Simulation summary

Calculations on a neutral O vacancy in InSiAsO6 (space group P312) (O-rich) with r²SCAN yield a defect formation energy of 4.50 eV. Calculations on a neutral vacancy on the O sublattice (v$_{\mathrm{O}}$) in O$_5$TaV (space group Pnma) (at the O-rich extreme) with r²SCAN yield a defect formation energy of 4.53 eV. Calculations on a neutral vacancy on the Cu sublattice (V$_{\mathrm{Cu}}$) in Cu$_3$KS$_4$W (space group P2) (at the Cu-rich extreme) with r²SCAN yield a defect formation energy of -0.99 eV. With r²SCAN, we obtain for a neutral vacancy on the O sublattice (V$_{\mathrm{O}}$) in Dy$_2$HfMgO$_6$ (space group P2$_1$/c) (at the O-rich extreme) a defect formation energy of 7.09 eV. Calculations on a neutral vacancy on the N sublattice (V$_{\mathrm{N}}$) in N$_{11}$Si$_6$Y$_3$ (space group P4bm) (at the N-rich extreme) with r²SCAN yield a defect formation energy of 4.93 eV. With r²SCAN, we obtain for a neutral C vacancy in ZrNb2C2 (space group R-3m) (C-rich) a defect formation energy of 2.60 eV. Calculations on a neutral vacancy on the vanadium sublattice (v$_{\mathrm{V}}$) in Cl$_{10}$Cr$_2$F$_2$KTl$_3$V$_2$ (space group P1) (at the V-rich extreme) with r²SCAN yield a defect formation energy of 1.05 eV. Calculations on a neutral vacancy on the N sublattice (V$_{\mathrm{N}}$) in Ca$_7$Hf$_6$MnN$_{14}$ (space group R$\bar{3}$) (at the N-rich extreme) with r²SCAN yield a defect formation energy of 2.27 eV. With HSE06, we obtain for a neutral vacancy on the O sublattice (V$_{\mathrm{O}}$) in Li$_2$Mg$_3$O$_6$Zr (space group C2/m) (at the O-rich extreme) a defect formation energy of 6.88 eV. Calculations on a neutral vacancy on the Ca sublattice (V$_{\mathrm{Ca}}$) in CaIr (space group P6$_3$/mmc) (at the Ca-rich extreme) with r²SCAN yield a defect formation energy of 3.94 eV. Calculations on a neutral vacancy on the N sublattice (V$_{\mathrm{N}}$) in Hf$_3$N$_4$ (space group C2/m) (at the N-rich extreme) with r²SCAN yield a defect formation energy of 3.27 eV. Calculations on a neutral vacancy on the Hf sublattice (V$_{\mathrm{Hf}}$) in Hf$_2$N$_2$O (space group P1) (at the Hf-rich extreme) with r²SCAN yield a defect formation energy of 9.66 eV. Calculations on a neutral vacancy on the O sublattice (V$_{\mathrm{O}}$) in Ag$_2$Ir$_2$O$_7$ (space group Fd$\bar{3}$m) (at the O-rich extreme) with r²SCAN yield a defect formation energy of 0.89 eV. Calculations on a neutral vacancy on the Cd sublattice (V$_{\mathrm{Cd}}$) in Cd$_{15}$Na$_2$O$_{32}$Si$_8$ (space group P$\bar{1}$) (at the Cd-rich extreme) with r²SCAN yield a defect formation energy of 3.68 eV. With r²SCAN, we obtain for a neutral vacancy on the Ni sublattice (V$_{\mathrm{Ni}}$) in Ge$_4$Ni$_{17}$Si$_3$Ti$_6$ (space group I4/mmm) (at the Ni-rich extreme) a defect formation energy of 0.70 eV. Calculations on a neutral vacancy on the O sublattice (V$_{\mathrm{O}}$) in HfLi$_8$O$_6$ (space group R$\bar{3}$) (at the O-rich extreme) with r²SCAN yield a defect formation energy of 7.29 eV. With r²SCAN, we obtain for a neutral C vacancy in UTaC2 (space group P63/mmc) (C-rich) a defect formation energy of 1.84 eV. With r²SCAN+rVV10, we obtain for a neutral vacancy on the O sublattice (V$_{\mathrm{O}}$) in BiLi$_3$O$_6$Zn$_2$ (space group C2/m) (at the O-rich extreme) a defect formation energy of 2.23 eV. With r²SCAN, we obtain for a neutral vacancy on the Se sublattice (V$_{\mathrm{Se}}$) in Lu$_2$Se$_4$Zn (space group Pnma) (at the Se-rich extreme) a defect formation energy of 3.91 eV. With r²SCAN, we obtain for a neutral vacancy on the O sublattice (v$_{\mathrm{O}}$) in AuO$_4$V (space group C2/c) (at the O-rich extreme) a defect formation energy of 2.04 eV. With r²SCAN+rVV10, we obtain for a neutral vacancy on the Te sublattice (V$_{\mathrm{Te}}$) in NbPdTe$_5$ (space group Cmcm) (at the Te-rich extreme) a defect formation energy of 1.63 eV. Calculations on a neutral vacancy on the O sublattice (V$_{\mathrm{O}}$) in AgAl$_2$CuO$_4$ (space group P$\bar{6}$m2) (at the O-rich extreme) with HSE06 yield a defect formation energy of 4.84 eV. With r²SCAN, we obtain for a neutral vacancy on the In sublattice (V$_{\mathrm{In}}$) in BaIn$_2$Te$_4$ (space group I422) (at the In-rich extreme) a defect formation energy of 3.00 eV. With r²SCAN+rVV10, we obtain for a neutral Te vacancy in Sr2AgAsTe (space group P63/mmc) (Te-rich) a defect formation energy of 4.44 eV.